First-principles data

a-HfO$_{2}$ (6.7 OH/nm²), band of the O-H stretch of hydrogen-bonded OH bonded to two Hf (the higher in wavenumber of 2 such; one mode per cell) at the reacting site after the step O-HfCl3* + H2O → O-HfCl2(OH)* + HCl (earlier: HfCl4 binds at O-H and loses Cl as HCl), in-plane cell area of 1.2 nm² / rev-vdW-DF2 (remark: not checked against measurements; one small patch, and a learned potential made the glass; the product may have lower forms) / infrared intensity (per cell, field normal to the surface) 28 km/mol